DFT results

At the B2GP-PLYP-D3(BJ)//ωB97X-D3(BJ) level, the gas-phase ion-pair formation e⁻ + GeMe3(NH2) → GeMe3⁺ + NH2⁻ + e⁻ (remark: not checked against measurements) shows an Eth (thermochemical, 0 K) of 9.39 eV.

According to r²SCAN+rVV10, the reaction Al-N + H2 → Al-H + H-N of one molecule with one Al-N bond in amorphous AlN network (one representative bond of length 1.97 Å between the attacked Al (bound to 4 N) and the departing N (bound to 4 Al, at 89°, 107° and 112° to the bond)) (remark: barely checked against measurements; a learned potential made the glass; other bonds change too; probably about 0.2 eV too low, to judge by coupled cluster on molecules; the search is unsure in glasses with a metal; leaves out any barrier to the bond's final parting) has a saddle-point energy (isolated molecule + pristine glass taken as zero) of 2.47 eV and a ΔE‡ relative to the molecule's lowest minimum beside the bond of 1.19 eV.

At the harmonic transition-state theory on r²SCAN+rVV10//rev-vdW-DF2 level, the reaction CH2NH2* → CH2NH* + H* on Ni(111) (remark: the same calculation in rev-vdW-DF2 missed its lab check on barriers) shows a log10 of the forward rate constant in s⁻¹ at 200 °C of 3.9, a log10 of the forward rate constant in s⁻¹ at 300 °C of 5.6, a log10 of the forward rate constant in s⁻¹ at 400 °C of 6.8 and a log10 of the reverse rate coefficient in s⁻¹ per surface site at 300 °C, for unit coverages of the reacting species of 2.8.

According to RPBE, the N-terminated rock-salt TaN(111) / bcc W(110) junction (stacking from bottom to top, 5:6 coincidence cell, strain ≤ 1%, close-packed rows rotated by 19° from one crystal to the next) (remark: the same calculation in r2SCAN missed its lab check; an idealized interface) has a work of adhesion (W_adh) between the lower TaN slab and the upper tungsten slab of 1.88 J/m^2.

According to PBE0-D3(BJ)//ωB97X-D3(BJ), the gas-phase dissociative ionization e⁻ + GaMeI → GaI⁺ + CH3 + 2 e⁻ (remark: not checked against measurements) has an Eth (thermochemical, 0 K) of 10.01 eV.

According to r²SCAN with HSE06 band edges + a polaron self-interaction correction, a substitutional carbon impurity at the zirconium site in ordered Hf0.5Zr0.5O2 (space group P21) (chemically ordered alloy) (remark: the host's gap may be too narrow; the carriers probably lie mostly on the host's atoms) has a (0/+) charge transition level above the VBM of 0.99 eV and a (0/+) charge transition level below the CBM of 4.72 eV.

At the GGA-PBEsol level, polar orthorhombic (Pca21) HfO2 with Gd on 12.5% of the cation sites and compensating vacancies on 3.12% of the O sites ((001) film at 0% biaxial strain, one quasi-random Hf28Gd4O62 cell, single domain, axis 1 the long one and 3 along the polarization as counted from fluorite) (remark: not checked against measurements) shows an elastic constant C11 of 326 GPa, an elastic constant C22 of 364 GPa, an elastic constant C33 of 368 GPa, an elastic constant C23 of 129 GPa, an elastic constant C13 of 114 GPa and an elastic constant C12 of 142 GPa.

At the transition-state theory on r²SCAN+rVV10 level, (cyclopentadienyl)tris(dimethylamido)hafnium adsorbed on a full inhibitor layer of 1,2,4-triazole (bound by triazole → C2H2N3* + ½ H2; 5.4 per nm²), less one molecule per cell, on clean Cu(111) surface (in-plane cell area 1.48 nm², pressure of the gas 10 Pa) (remark: not checked against measurements; the inhibitors move aside, over an unknown barrier; with estimated vibrations) shows a base-10 logarithm of the equilibrium fractional coverage of the intact adsorbate at 250 °C, without reactions of -2.9.

According to r²SCAN+rVV10, an inhibitor layer of isopropanol (bound by iPrOH + OH* → C3H7O* + H2O) on amorphous HfO2 with 6.7×10¹⁴ OH/cm² (1.19 nm² supercell) (remark: this method missed its lab check on layers' densities and losses; one patch of a glass that a learned potential made) has a reaction energy per molecule for raising the grafting density from 0 to 0.8 nm⁻² of -0.20 eV, a reaction energy per molecule for raising the grafting density from 0.8 to 1.7 nm⁻² of -0.22 eV, a reaction energy per molecule for raising the grafting density from 1.7 to 2.5 nm⁻² of -0.19 eV, a reaction energy per molecule for raising the grafting density from 2.5 to 3.3 nm⁻² of 0.09 eV and a reaction energy per molecule for raising the grafting density from 3.3 to 4.2 nm⁻² of -0.08 eV.

According to HSE06 ΔSCF on r²SCAN geometries, a substitutional zirconium impurity at the gallium site in β-Ga2O3 (space group C2/m) (charge +1, on the Ga site with 6 O at 1.94 to 2.07 Å, atom: O with 2 Ga at 1.86 to 1.98 Å and 1 Zr at 2.02 Å, 2.0 Å from the defect) (remark: such values missed their lab check) has an O 1s BE shift referenced to the same crystallographic site in the pristine host of 0.65 eV and a ΔEB(O 1s) relative to the perfect-crystal O site average of 0.42 eV.

According to DD-PBE0 on r²SCAN+rVV10 geometries, perovskite SrTiO3 with 4 Ca for Sr in 8 formula units (one quasi-random cell, (110) film at +2% biaxial strain, space group P1) (remark: not checked against measurements; for one orientation of the dopants) has a calculated band gap of 3.78 eV.

At the GGA-PBEsol level, a single cobalt adatom on Ru(0001) whose surface layer is a quarter Al (remark: the same calculation in r2SCAN+rVV10 missed its lab check on metal adatoms; the added element's arrangement is assumed) shows an energy of adsorption from the free atom (negative for stable adsorption) of -4.753 eV.

According to GGA-PBEsol, anatase TiO2 with 1 Te for Ti in 16 formula units (stress-free, space group P-4m2, the ideal anatase cell's axes a ≤ b) (remark: the same calculation in r2SCAN+rVV10 missed its lab check; functionals give different space groups) has a soft phonon frequency for polarization along a of 108 1/cm, a wavenumber of the soft transverse optical phonon polarised along b of 108 1/cm and an ω_soft (E ∥ c) of 245 1/cm.

According to transition-state theory on RPBE//r²SCAN+rVV10, the reaction Cl* + H* → HCl(g) (recombinative desorption) at the two atoms of one dimer (Ge-Cl and Si-H) on otherwise H-covered Ge(001)-2×1 (2.56 nm² cell) (remark: r2SCAN+rVV10 missed its lab check on barriers; the products lie above the transition state; the saddle may be that of another motion) has a common logarithm of the reaction rate constant over the barrier (s⁻¹) at T = 300 °C of -2.8, a common logarithm of the reaction rate constant over the barrier (s⁻¹) at T = 400 °C of -0.2 and a common logarithm of the reaction rate constant over the barrier (s⁻¹) at T = 500 °C of 1.7.

According to binary-encounter-Bethe (BEB) theory on Hartree-Fock orbitals with an ωB97M-V threshold, gaseous GeEt3Cl (name: chlorotriethylgermane) (remark: not checked against measurements) has an electron-impact total ionization cross section (TICS) at 70 eV of 23.0 Å², an electron-impact total ionization cross section (TICS) at 100 eV of 22.2 Å², an electron-impact total ionization cross section (TICS) at 200 eV of 17.3 Å², an electron-impact total ionization cross section (TICS) at 500 eV of 9.98 Å² and an electron-impact total ionization cross section (TICS) at 1000 eV of 6.01 Å².

At the PBE0-D3(BJ) level, gaseous WF3 shows a broken-symmetry doublet–quartet energy difference, E(BS doublet) − E(quartet) of 32.2 kJ/mol.